{"formula": "Y2ZrO5", "sg": "C2/c", "case": "neutral O vacancy (site 3 of 3), 32-atom cell, from the pure elements", "xc": "HSE06 hybrid DFT", "E_f [eV]": 6.84}
{"formula": "trigonal Sn3GeSSe7", "sg": "P3m1", "case": "substitutional arsenic on the selenium site (As_Se) (site 6 of 7), site fraction 1/21", "xc": "rVV10", "remark": "doubtful: it relaxed to a cell whose proportions differ from the given one's by over 8%", "substitution energy [eV]": 1.31}